Calculated properties

formula  space group  system  functional  maximum distance from Cu to its first-shell neighbors [angstrom]  strain component in the direction normal to (010) [%]
monoclinic Pd2Cu2Ag3  Cm, monoclinic  (010)-plane biaxial strain: +1%  DFT-r2SCAN  2.979  -1.759